Relaxed structures from a DFT study of Hf on Al's site next to La on Al's site in Al2O3 (R-3c)

They can include metastable forms and reference structures, such as a clean host or a free molecule. Learned potentials proposed many of the starting structures, and made any amorphous part.

A periodic cell (Al74HfLaO114, charge +1), relaxed in HSE06:
190
Lattice="4.7529 10.9763 -4.3267 7.1293 -9.6043 -4.3267 -11.8822 -1.372 -4.3267" pbc="T T T"
O -0.737 -1.495 -11.917
O 1.649 0.119 -11.882
O -0.892 1.37 -11.877
Al -0.006 -0.036 -11.076
Al -0.012 -2.771 -10.596
Al -2.373 1.382 -10.58
Al 2.376 1.372 -10.599
O -4.021 -1.268 -9.752
O 0.697 -1.288 -9.795
O 5.519 1.249 -9.795
O 0.911 4.156 -9.795
O -1.647 -5.377 -9.729
O -3.829 -4.123 -9.748
O 0.914 -4.133 -9.742
O -1.655 -2.868 -9.746
O 3.099 -2.875 -9.741
O 5.494 -1.264 -9.747
O -1.466 -0.01 -9.747
O -4.003 1.261 -9.721
O -1.664 2.87 -9.741
O -3.837 4.118 -9.727
O -1.662 5.391 -9.742
O 3.258 0.03 -9.627
O 0.773 1.279 -9.627
O 3.097 2.807 -9.627
Al -4.757 -5.481 -8.898
Al -0.006 -5.491 -8.889
Al 2.322 -1.471 -8.904
Al -2.411 -1.404 -8.906
Al 7.174 -1.385 -8.906
Al -4.738 2.74 -8.881
Al 4.865 2.747 -8.904
Al -0.06 2.84 -8.904
Al -2.377 6.867 -8.889
Al -4.753 -8.222 -8.395
Al 2.378 -4.183 -8.408
Al -2.38 -4.121 -8.423
Al -0.122 -0.063 -8.449
Al 4.867 -0.073 -8.449
Al -4.744 0.008 -8.41
Al 9.511 0 -8.423
Al -2.436 4.149 -8.408
Al 2.382 4.253 -8.449
Al -4.762 8.228 -8.395
O -0.928 -9.607 -7.555
O -3.099 -8.348 -7.555
O -0.745 -6.773 -7.551
O -5.485 -6.74 -7.573
O -3.303 -5.474 -7.59
O 1.443 -5.529 -7.574
O -0.736 -4.25 -7.574
O -5.489 -4.229 -7.576
O 4.027 -4.235 -7.568
O -3.127 -2.65 -7.588
O 6.404 -2.633 -7.582
O -5.644 -1.395 -7.579
O -0.988 -1.422 -7.589
O 3.817 -1.374 -7.579
O 8.611 -1.382 -7.588
O 1.404 -0.512 -7.591
O -3.107 -0.113 -7.582
O 6.478 -0.144 -7.589
O -5.469 1.492 -7.561
O -0.723 1.497 -7.579
O 4.493 1.473 -7.591
O 8.801 1.489 -7.574
O -3.306 2.746 -7.568
O 1.23 3.156 -7.591
O -5.474 4.005 -7.561
O 4.033 3.993 -7.579
O 8.82 4.015 -7.574
O -7.852 5.594 -7.576
O -3.135 5.631 -7.574
O 1.638 5.683 -7.589
O -5.68 6.854 -7.573
O -0.937 6.879 -7.574
O -3.118 8.148 -7.551
O 1.659 -2.784 -7.542
O 6.333 2.83 -7.542
O -0.865 4.071 -7.542
La 2.376 1.372 -7.373
Al -7.121 -6.85 -6.725
Al 2.379 -6.873 -6.725
Al -2.406 -6.837 -6.749
Al -4.751 -2.755 -6.735
Al -0.014 -2.769 -6.74
Al 4.761 -2.753 -6.734
Al 9.514 -2.736 -6.735
Al -7.09 1.411 -6.692
Al -2.389 1.369 -6.734
Al 7.157 1.373 -6.74
Al -4.766 5.492 -6.725
Al -0.016 5.513 -6.74
Al 4.756 5.501 -6.734
Al -2.343 9.618 -6.75
Al 2.405 -9.6 -6.27
Al -4.772 -5.464 -6.27
Al 0.006 -5.496 -6.253
Al -2.402 -1.386 -6.271
Al 7.153 -1.386 -6.271
Al -2.388 6.859 -6.253
Al 2.376 6.889 -6.271
Al 4.742 -5.482 -6.244
Al 2.357 -1.481 -6.234
Al -7.1 -1.378 -6.229
Al -4.743 2.75 -6.244
Al -9.516 2.773 -6.229
Al -0.085 2.815 -6.234
Al 4.856 2.782 -6.234
Al 7.129 6.849 -6.244
O 3.122 -8.117 -5.415
O 0.94 -6.854 -5.414
O 5.673 -6.859 -5.397
O -1.653 -5.585 -5.42
O 3.107 -5.597 -5.401
O 7.851 -5.596 -5.383
O -8.78 -4.006 -5.397
O -4.034 -3.993 -5.42
O 0.716 -4.024 -5.394
O 5.48 -4.012 -5.407
O 3.308 -2.78 -5.393
O -6.211 -2.746 -5.402
O -1.465 -2.744 -5.425
O -8.778 -1.477 -5.415
O -4.034 -1.483 -5.422
O 0.708 -1.518 -5.382
O 5.509 -1.516 -5.424
O 3.178 -0.023 -5.405
O -6.397 0.115 -5.383
O -1.692 0.103 -5.425
O -8.591 1.37 -5.415
O -3.839 1.376 -5.407
O 0.767 1.375 -5.405
O 5.713 1.374 -5.382
O -6.401 2.633 -5.397
O -1.687 2.641 -5.393
O 3.183 2.764 -5.405
O -4.025 4.224 -5.401
O 0.706 4.262 -5.382
O 5.506 4.256 -5.393
O -1.468 5.508 -5.394
O 3.31 5.53 -5.424
O 0.732 6.757 -5.425
O 5.486 6.753 -5.407
O 3.108 8.351 -5.422
O 0.934 9.606 -5.42
Al 4.758 -8.235 -4.563
Al -2.388 -4.07 -4.58
Al 2.364 -4.127 -4.554
Al 4.843 -0.063 -4.578
Al -9.506 0 -4.57
Al -4.745 0 -4.572
Al -0.101 -0.047 -4.578
Al -2.381 4.132 -4.554
Al 2.385 4.226 -4.578
Al 4.748 8.226 -4.572
Al 2.433 -6.825 -4.081
Al 0.001 -2.756 -4.084
Al 4.746 -2.767 -4.081
Al -4.756 -2.739 -4.097
Al -7.122 1.367 -4.068
Al -2.394 1.389 -4.081
Hf 2.376 1.372 -4.102
Al -0.012 5.493 -4.084
Al 4.775 5.495 -4.081
O -0.922 -4.113 -3.255
O -3.109 -2.827 -3.261
O -5.467 -1.262 -3.264
O -0.764 -1.275 -3.253
O 1.652 5.415 -3.253
O 1.653 -5.371 -3.241
O 3.828 -4.122 -3.234
O 1.649 -2.87 -3.234
O 4.038 -1.267 -3.228
O 1.385 -0.118 -3.2
O -3.296 0.008 -3.249
O -5.473 1.26 -3.246
O -0.742 1.252 -3.228
O 4.162 1.259 -3.2
O -3.109 2.862 -3.234
O 1.581 2.976 -3.2
O -0.935 4.123 -3.234
O 3.831 4.132 -3.228
Al -2.388 -1.368 -2.409
Al 2.389 -1.426 -2.365
Al -0.054 2.759 -2.365
Al -0.02 -0.023 -1.902
O 0.92 -1.378 -1.056
O -1.65 -0.109 -1.076
O 0.732 1.48 -1.088

A periodic cell (Al74HfLaO114, net moment 1 μB), relaxed in HSE06:
190
Lattice="4.7529 10.9763 -4.3267 7.1293 -9.6043 -4.3267 -11.8822 -1.372 -4.3267" pbc="T T T"
O -0.737 -1.491 -11.915
O 1.651 0.118 -11.886
O -0.895 1.37 -11.882
Al 0 -0.029 -11.074
Al -0.008 -2.767 -10.597
Al -2.37 1.379 -10.581
Al 2.376 1.372 -10.583
O -4.013 -1.269 -9.755
O 0.702 -1.289 -9.799
O 5.518 1.253 -9.799
O 0.909 4.152 -9.799
O -1.649 -5.375 -9.727
O -3.825 -4.12 -9.744
O 0.913 -4.133 -9.742
O -1.651 -2.866 -9.745
O 3.097 -2.873 -9.743
O 5.495 -1.263 -9.748
O -1.465 -0.012 -9.748
O -3.997 1.262 -9.72
O -1.661 2.87 -9.743
O -3.831 4.121 -9.728
O -1.66 5.392 -9.742
O 3.272 0.023 -9.647
O 0.76 1.271 -9.647
O 3.097 2.822 -9.647
Al -4.753 -5.482 -8.898
Al -0.007 -5.496 -8.893
Al 2.333 -1.454 -8.907
Al -2.404 -1.401 -8.904
Al 7.168 -1.382 -8.904
Al -4.73 2.743 -8.88
Al 4.845 2.747 -8.908
Al -0.049 2.822 -8.907
Al -2.38 6.869 -8.893
Al -4.75 -8.223 -8.404
Al 2.375 -4.18 -8.41
Al -2.378 -4.124 -8.423
Al -0.104 -0.055 -8.449
Al 4.851 -0.063 -8.449
Al -4.745 0.005 -8.413
Al 9.512 0.003 -8.423
Al -2.432 4.149 -8.41
Al 2.381 4.233 -8.449
Al -4.762 8.23 -8.404
O -0.928 -9.605 -7.56
O -3.1 -8.35 -7.56
O -0.743 -6.771 -7.556
O -5.484 -6.744 -7.573
O -3.299 -5.477 -7.588
O 1.443 -5.529 -7.575
O -5.484 -4.237 -7.574
O -0.734 -4.249 -7.575
O 4.026 -4.237 -7.57
O -3.12 -2.653 -7.585
O 6.408 -2.635 -7.582
O -5.621 -1.408 -7.583
O -0.984 -1.417 -7.59
O 3.826 -1.39 -7.591
O 8.61 -1.376 -7.585
O 1.422 -0.508 -7.606
O -3.11 -0.116 -7.582
O 6.471 -0.144 -7.59
O -5.466 1.495 -7.566
O -0.741 1.497 -7.591
O 4.481 1.485 -7.606
O 8.8 1.489 -7.575
O -3.306 2.748 -7.57
O 1.226 3.138 -7.606
O -5.47 4.011 -7.56
O 4.043 4.009 -7.591
O 8.819 4.014 -7.575
O -7.848 5.602 -7.574
O -3.134 5.63 -7.575
O 1.641 5.676 -7.59
O -5.677 6.855 -7.573
O -0.937 6.876 -7.575
O -3.116 8.144 -7.556
O 1.658 -2.788 -7.54
O 6.337 2.83 -7.54
O -0.867 4.074 -7.54
La 2.376 1.372 -7.156
Al -7.118 -6.854 -6.725
Al 2.376 -6.874 -6.725
Al -2.402 -6.847 -6.747
Al -4.747 -2.761 -6.733
Al -0.015 -2.766 -6.74
Al 4.768 -2.756 -6.733
Al 9.517 -2.731 -6.733
Al -7.099 1.395 -6.709
Al -2.394 1.365 -6.733
Al 7.155 1.37 -6.74
Al -4.765 5.494 -6.725
Al -0.012 5.512 -6.74
Al 4.755 5.507 -6.733
Al -2.352 9.619 -6.747
Al 2.4 -9.6 -6.27
Al -4.769 -5.47 -6.27
Al 0.003 -5.498 -6.255
Al -2.401 -1.387 -6.268
Al 7.154 -1.386 -6.268
Al -2.387 6.862 -6.255
Al 2.376 6.889 -6.268
Al 4.746 -5.487 -6.245
Al 2.363 -1.508 -6.236
Al -7.105 -1.375 -6.238
Al -4.749 2.749 -6.245
Al -9.516 2.767 -6.238
Al -0.111 2.823 -6.236
Al 4.876 2.8 -6.236
Al 7.131 6.854 -6.245
O 3.122 -8.119 -5.415
O 0.939 -6.858 -5.417
O 5.675 -6.856 -5.398
O -1.655 -5.586 -5.421
O 3.107 -5.603 -5.401
O 7.853 -5.592 -5.38
O -8.782 -4.006 -5.398
O -4.033 -3.998 -5.419
O 0.715 -4.03 -5.394
O 5.487 -4.019 -5.409
O -1.469 -2.751 -5.428
O 3.315 -2.809 -5.398
O -6.207 -2.745 -5.401
O -8.78 -1.483 -5.416
O -4.032 -1.488 -5.417
O 0.7 -1.526 -5.394
O 5.522 -1.527 -5.417
O 3.217 -0.131 -5.377
O -6.393 0.11 -5.38
O -1.707 0.097 -5.417
O -8.585 1.37 -5.416
O -3.847 1.373 -5.409
O 0.654 1.395 -5.377
O 5.724 1.369 -5.394
O -6.399 2.629 -5.398
O -1.714 2.65 -5.398
O 3.257 2.851 -5.377
O -4.03 4.226 -5.401
O 0.705 4.272 -5.394
O 5.528 4.275 -5.398
O -1.471 5.512 -5.394
O 3.314 5.545 -5.417
O 0.729 6.763 -5.428
O 5.489 6.761 -5.409
O 3.104 8.351 -5.417
O 0.931 9.607 -5.419
Al 4.762 -8.235 -4.567
Al -2.388 -4.078 -4.577
Al 2.364 -4.135 -4.553
Al 4.846 -0.067 -4.56
Al -9.506 0 -4.584
Al -4.748 -0.004 -4.571
Al -0.105 -0.048 -4.56
Al -2.387 4.136 -4.553
Al 2.388 4.23 -4.56
Al 4.747 8.23 -4.571
Hf 2.376 1.372 -4.158
Al 2.432 -6.829 -4.083
Al 0 -2.754 -4.086
Al 4.749 -2.771 -4.08
Al -4.759 -2.74 -4.096
Al -7.123 1.365 -4.077
Al -2.398 1.389 -4.08
Al -0.009 5.492 -4.086
Al 4.778 5.498 -4.08
O -0.923 -4.109 -3.255
O -3.114 -2.832 -3.258
O -5.47 -1.265 -3.261
O -0.786 -1.289 -3.256
O 1.653 5.441 -3.256
O 1.656 -5.371 -3.243
O 3.832 -4.129 -3.234
O 1.651 -2.875 -3.239
O 4.052 -1.29 -3.207
O 1.345 -0.149 -3.218
O -3.304 0.007 -3.247
O 4.208 1.239 -3.218
O -5.475 1.26 -3.246
O -0.767 1.251 -3.207
O -3.115 2.862 -3.234
O 1.575 3.025 -3.218
O -0.939 4.123 -3.239
O 3.843 4.154 -3.207
Al -2.394 -1.369 -2.407
Al 2.381 -1.41 -2.383
Al -0.035 2.759 -2.383
Al -0.015 -0.02 -1.911
O 0.915 -1.38 -1.053
O -1.65 -0.113 -1.074
O 0.729 1.484 -1.09

A periodic cell (Al74HfLaO114, charge -1, net moment 2 μB), relaxed in HSE06:
190
Lattice="4.7529 10.9763 -4.3267 7.1293 -9.6043 -4.3267 -11.8822 -1.372 -4.3267" pbc="T T T"
O -0.726 -1.463 -11.897
O 1.651 0.12 -11.899
O -0.927 1.383 -11.882
Al 0.001 0.005 -11.064
Al 0.006 -2.734 -10.575
Al -2.368 1.374 -10.576
Al 2.38 1.365 -10.593
O 3.073 -2.851 -9.752
O -3.98 -1.277 -9.758
O 5.501 -1.257 -9.763
O 3.302 -0.026 -9.788
O 5.506 1.248 -9.801
O -1.652 2.853 -9.751
O -1.67 -5.354 -9.691
O -3.843 -4.076 -9.675
O 0.913 -4.12 -9.73
O -1.637 -2.847 -9.727
O 0.722 -1.254 -9.744
O -1.451 0.001 -9.739
O -4.007 1.26 -9.741
O 0.735 1.27 -9.729
O 3.102 2.858 -9.746
O -3.819 4.107 -9.741
O 0.928 4.115 -9.718
O -1.656 5.383 -9.733
Al 4.759 2.702 -8.958
Al -4.767 -5.465 -8.864
Al -0.011 -5.494 -8.896
Al -2.364 -1.378 -8.895
Al 2.375 -1.374 -8.919
Al 7.148 -1.385 -8.897
Al -4.744 2.736 -8.888
Al -0.014 2.753 -8.906
Al -2.37 6.867 -8.896
Al 4.787 -0.056 -8.474
Al -4.752 -8.213 -8.377
Al -2.38 -4.122 -8.398
Al 2.359 -4.123 -8.414
Al -4.744 -0.014 -8.421
Al -0.007 -0.003 -8.428
Al 9.52 0.004 -8.421
Al -2.395 4.121 -8.428
Al 2.392 4.11 -8.417
Al -4.759 8.242 -8.418
O 4.082 1.427 -7.76
O -0.924 -9.599 -7.585
O -3.101 -8.343 -7.555
O -0.73 -6.753 -7.567
O 1.445 -5.491 -7.564
O -5.487 -4.238 -7.552
O -0.73 -4.234 -7.562
O 3.985 -4.225 -7.554
O -3.082 -2.639 -7.557
O 1.631 -2.646 -7.578
O 6.384 -2.614 -7.565
O -5.596 -1.428 -7.596
O -0.918 -1.369 -7.578
O 3.837 -1.415 -7.631
O 8.594 -1.359 -7.576
O -3.105 -0.124 -7.583
O 1.652 -0.147 -7.624
O 6.422 -0.127 -7.597
O -5.449 1.496 -7.576
O -0.766 1.479 -7.609
O 8.797 1.483 -7.581
O -3.295 2.745 -7.578
O 6.261 2.718 -7.608
O -5.437 4.019 -7.563
O -0.76 3.995 -7.63
O 8.772 4.003 -7.574
O -3.114 5.612 -7.587
O -0.929 6.862 -7.578
O -3.101 8.133 -7.591
O -5.491 -6.747 -7.53
O -3.301 -5.477 -7.531
O 1.479 2.748 -7.526
O 4.041 4.022 -7.546
O 1.661 5.56 -7.496
O -7.838 5.651 -7.544
O -5.661 6.879 -7.549
O -7.931 2.888 -7.414
Al 2.473 1.27 -6.853
Al -2.367 9.617 -6.765
Al -7.13 -6.87 -6.727
Al -2.376 -6.858 -6.731
Al 2.364 -6.868 -6.74
Al -4.728 -2.764 -6.732
Al -0.017 -2.752 -6.734
Al 4.743 -2.746 -6.733
Al 9.506 -2.715 -6.703
Al 7.184 1.325 -6.74
Al -7.102 1.425 -6.721
Al -2.416 1.352 -6.737
Al -4.746 5.502 -6.725
Al -0.082 5.48 -6.718
Al 4.804 5.561 -6.737
Al 4.928 2.712 -6.35
Al 2.387 -9.604 -6.269
Al 0 -5.49 -6.253
Al -7.082 -1.37 -6.257
Al -2.381 -1.38 -6.256
Al 2.363 -1.446 -6.271
Al -0.105 2.676 -6.29
Al -2.415 6.891 -6.258
Al 2.382 6.94 -6.27
Al -4.757 -5.497 -6.233
Al 4.713 -5.467 -6.245
Al 7.138 -1.384 -6.25
Al -9.569 2.793 -6.247
Al -4.743 2.752 -6.243
Al 7.185 6.881 -6.248
O 3.416 2.24 -5.679
O 3.164 -0.07 -5.493
O 0.822 1.297 -5.516
O 3.105 -8.122 -5.414
O 0.914 -6.87 -5.41
O 5.628 -6.843 -5.382
O -1.647 -5.608 -5.398
O 3.085 -5.606 -5.403
O -8.751 -3.977 -5.418
O -4.017 -4.022 -5.386
O 0.729 -4.012 -5.415
O 5.468 -4.003 -5.392
O 3.296 -2.783 -5.415
O -6.192 -2.749 -5.41
O -1.463 -2.75 -5.432
O -8.78 -1.459 -5.439
O -4.015 -1.498 -5.404
O 0.711 -1.504 -5.419
O 5.496 -1.51 -5.418
O -6.382 0.109 -5.379
O -1.681 0.099 -5.417
O 5.772 1.322 -5.45
O -8.582 1.379 -5.416
O -3.855 1.355 -5.417
O -6.364 2.63 -5.366
O -1.73 2.604 -5.423
O -4.034 4.234 -5.403
O 0.284 4.211 -5.429
O 5.483 4.226 -5.408
O -1.572 5.573 -5.381
O 3.537 5.856 -5.439
O 0.736 6.722 -5.399
O 5.624 6.806 -5.373
O 3.109 8.404 -5.413
O 0.92 9.601 -5.421
O 7.814 -5.572 -5.299
La 2.411 4.027 -4.938
Al 4.744 -8.227 -4.558
Al -2.356 -4.115 -4.572
Al 2.366 -4.122 -4.563
Al -9.518 0.016 -4.583
Al -4.754 -0.012 -4.57
Al -0.045 -0.024 -4.563
Al 4.797 -0.032 -4.602
Al -2.391 4.13 -4.569
Al 4.765 8.235 -4.563
Al 2.386 -6.86 -4.105
Al -4.751 -2.753 -4.095
Al 0.005 -2.727 -4.101
Al 4.75 -2.749 -4.086
Al -7.124 1.368 -4.095
Al -2.401 1.379 -4.094
Hf 2.408 1.424 -4.035
Al -0.058 5.495 -4.03
Al 4.816 5.561 -4.041
O 1.669 -5.38 -3.251
O -0.908 -4.089 -3.305
O 1.658 -2.865 -3.254
O -5.47 -1.273 -3.264
O -0.8 -1.287 -3.267
O -3.311 0.003 -3.251
O 3.839 -4.121 -3.24
O -3.112 -2.863 -3.243
O 4.036 -1.265 -3.247
O 1.294 -0.143 -3.169
O 4.294 1.24 -3.217
O -5.482 1.256 -3.239
O -0.771 1.265 -3.237
O -3.134 2.855 -3.248
O -1.002 4.135 -3.203
O 1.541 5.488 -3.116
O 1.471 2.944 -2.996
Al -2.395 -1.356 -2.408
Al 2.375 -1.379 -2.401
Al -0.113 2.751 -2.321
Al -0.027 -0.02 -1.894
O -1.668 -0.092 -1.081
O 0.919 -1.38 -1.042
O 0.675 1.465 -1.021

A periodic cell (Al74HfLaO114, charge +1), relaxed in DD-r2SCAN (32.2% exact exchange):
190
Lattice="4.7188 10.8976 -4.2966 7.0782 -9.5354 -4.2966 -11.797 -1.3622 -4.2966" pbc="T T T"
O -0.732 -1.484 -11.832
O 1.637 0.117 -11.798
O -0.884 1.36 -11.793
Al -0.006 -0.035 -10.996
Al -0.012 -2.752 -10.522
Al -2.356 1.372 -10.505
Al 2.359 1.362 -10.527
O -1.635 -5.339 -9.659
O -3.802 -4.093 -9.678
O 0.907 -4.105 -9.672
O 3.077 -2.854 -9.671
O -1.642 -2.847 -9.677
O -3.991 -1.26 -9.682
O 0.693 -1.28 -9.726
O 5.455 -1.256 -9.677
O -1.456 -0.011 -9.677
O 5.48 1.24 -9.726
O -3.973 1.252 -9.651
O -1.652 2.848 -9.671
O -3.81 4.088 -9.658
O 0.903 4.126 -9.726
O -1.65 5.353 -9.672
O 3.235 0.03 -9.56
O 0.767 1.27 -9.56
O 3.075 2.786 -9.56
Al -0.006 -5.453 -8.825
Al -4.723 -5.441 -8.833
Al 2.305 -1.463 -8.839
Al -2.393 -1.395 -8.841
Al 7.123 -1.375 -8.841
Al -4.704 2.72 -8.817
Al 4.832 2.728 -8.839
Al -0.06 2.821 -8.839
Al -2.36 6.817 -8.825
Al -2.363 -4.092 -8.363
Al -0.122 -0.065 -8.388
Al 4.835 -0.073 -8.388
Al -4.709 0.007 -8.35
Al 9.443 0 -8.363
Al 2.363 4.224 -8.388
Al -4.719 -8.163 -8.335
Al 2.361 -4.155 -8.349
Al -2.42 4.119 -8.349
Al -4.729 8.168 -8.335
O -0.92 -9.538 -7.501
O -3.077 -8.288 -7.501
O -5.446 -6.693 -7.518
O -0.74 -6.726 -7.497
O 1.433 -5.491 -7.52
O -3.279 -5.436 -7.535
O -5.45 -4.199 -7.521
O -0.731 -4.22 -7.519
O 3.997 -4.204 -7.513
O 1.647 -2.768 -7.487
O -3.105 -2.633 -7.533
O 6.357 -2.615 -7.527
O -5.6 -1.386 -7.524
O -0.982 -1.414 -7.534
O 3.79 -1.363 -7.525
O 8.55 -1.373 -7.533
O 1.391 -0.513 -7.536
O -3.085 -0.112 -7.527
O 6.433 -0.143 -7.534
O -5.43 1.48 -7.506
O -0.717 1.485 -7.525
O 4.467 1.461 -7.536
O 8.738 1.477 -7.519
O -3.281 2.726 -7.513
O 6.291 2.81 -7.487
O 1.219 3.138 -7.536
O -5.435 3.977 -7.506
O -0.862 4.044 -7.487
O 4.003 3.964 -7.525
O 8.756 3.987 -7.52
O -7.796 5.553 -7.521
O -3.113 5.59 -7.52
O 1.625 5.643 -7.534
O -5.638 6.804 -7.518
O -0.93 6.829 -7.519
O -3.096 8.089 -7.497
La 2.359 1.362 -7.324
Al -7.07 -6.802 -6.675
Al -2.388 -6.789 -6.699
Al 2.363 -6.824 -6.675
Al -0.014 -2.751 -6.69
Al -4.717 -2.736 -6.685
Al 4.727 -2.733 -6.684
Al 9.446 -2.717 -6.685
Al -2.372 1.359 -6.684
Al 7.107 1.363 -6.69
Al -4.732 5.451 -6.675
Al -0.016 5.474 -6.69
Al 4.721 5.46 -6.684
Al -2.327 9.548 -6.699
Al -7.038 1.401 -6.643
Al 2.388 -9.531 -6.225
Al 0.006 -5.458 -6.208
Al -4.738 -5.425 -6.225
Al 4.708 -5.443 -6.199
Al 2.339 -1.472 -6.189
Al -7.048 -1.368 -6.184
Al -2.385 -1.377 -6.226
Al 7.102 -1.377 -6.226
Al -4.709 2.73 -6.199
Al -9.448 2.754 -6.184
Al -0.086 2.797 -6.189
Al 4.824 2.762 -6.189
Al -2.37 6.81 -6.208
Al 2.359 6.839 -6.226
Al 7.077 6.799 -6.199
O 3.1 -8.06 -5.375
O 0.933 -6.806 -5.375
O 5.631 -6.81 -5.357
O 3.085 -5.556 -5.361
O -1.641 -5.545 -5.38
O -8.716 -3.978 -5.357
O -4.005 -3.966 -5.38
O 0.711 -3.997 -5.354
O 5.442 -3.984 -5.368
O 3.284 -2.761 -5.354
O -6.167 -2.726 -5.362
O -1.456 -2.725 -5.385
O -8.715 -1.466 -5.376
O -4.004 -1.473 -5.381
O 5.471 -1.505 -5.385
O 3.157 -0.026 -5.365
O -1.68 0.101 -5.385
O -8.53 1.359 -5.376
O -3.812 1.365 -5.368
O 0.757 1.365 -5.365
O -6.354 2.614 -5.357
O -1.675 2.622 -5.354
O 3.162 2.747 -5.365
O -3.995 4.192 -5.361
O 5.467 4.225 -5.354
O -1.458 5.469 -5.354
O 3.286 5.49 -5.385
O 0.727 6.709 -5.385
O 5.447 6.705 -5.368
O 3.085 8.29 -5.381
O 0.927 9.537 -5.38
O 7.795 -5.555 -5.342
O 0.703 -1.509 -5.342
O -6.35 0.113 -5.342
O 5.673 1.363 -5.342
O 0.701 4.232 -5.342
Al 4.724 -8.176 -4.528
Al 2.347 -4.098 -4.52
Al -2.372 -4.041 -4.545
Al 4.811 -0.062 -4.543
Al -9.438 0 -4.536
Al -4.711 -0.001 -4.537
Al -0.101 -0.049 -4.543
Al -2.364 4.102 -4.52
Al 2.366 4.197 -4.543
Al 4.713 8.166 -4.537
Al 2.417 -6.775 -4.052
Al -4.722 -2.72 -4.066
Al 0 -2.738 -4.054
Al 4.712 -2.747 -4.052
Al -2.377 1.378 -4.052
Hf 2.359 1.362 -4.068
Al -0.012 5.454 -4.054
Al 4.741 5.455 -4.052
Al -7.07 1.356 -4.039
O 1.641 -5.333 -3.217
O -0.915 -4.084 -3.23
O 3.801 -4.093 -3.209
O -3.087 -2.807 -3.236
O 1.637 -2.85 -3.21
O -5.428 -1.254 -3.238
O -0.76 -1.269 -3.228
O 4.009 -1.26 -3.203
O 1.373 -0.122 -3.176
O -3.271 0.007 -3.225
O -0.737 1.243 -3.203
O 4.137 1.25 -3.176
O -5.433 1.251 -3.221
O -3.087 2.84 -3.209
O 1.567 2.958 -3.176
O -0.928 4.093 -3.21
O 3.804 4.102 -3.203
O 1.64 5.378 -3.228
Al -2.371 -1.359 -2.389
Al 2.372 -1.417 -2.346
Al -0.055 2.74 -2.346
Al -0.021 -0.024 -1.888
O -1.638 -0.108 -1.066
O 0.728 1.469 -1.08
O 0.912 -1.369 -1.046
